Computed values

With r2SCAN, we obtain for Fe13Zn3 (space group Amm2) a formation energy per atom of 0.02 eV atom⁻¹.
Calculations on Pb2BiInS5 (space group Cmc21) with r2SCAN+rVV10 yield a formation energy per atom of -0.63 eV atom⁻¹.
With r2SCAN+rVV10, we obtain for La5S7 (space group C2/m) a formation energy per atom of -2.49 eV atom⁻¹.
With r2SCAN, we obtain for Cu2Ge2As3P (space group C2) a formation energy per atom of -0.04 eV atom⁻¹.
With r2SCAN, we obtain for Sc3CoIn3Ge2 (space group P-62m) a formation energy per atom of -0.53 eV atom⁻¹.
With r2SCAN, we obtain for SrPd2Sn2 (space group I4/mmm) a formation energy per atom of -0.72 eV atom⁻¹.
Calculations on Zr2Cr2Ge2C (space group C2/m) with r2SCAN yield a formation energy per atom of -0.49 eV atom⁻¹.
Calculations on LaMgAu2Zn2 (space group P-3m1) with r2SCAN yield a formation energy per atom of -0.61 eV atom⁻¹.